| crystal | symmetry | case | functional | minimum N-Cu distance [Å] |
|---|---|---|---|---|
| Cu | Fm-3m | interstitial N paired with Mn substituting for Cu, 108-site supercell, 1.85 Å apart, sharing 4 host neighbours, N beside 5 Cu | DFT (r2SCAN) | 1.93 |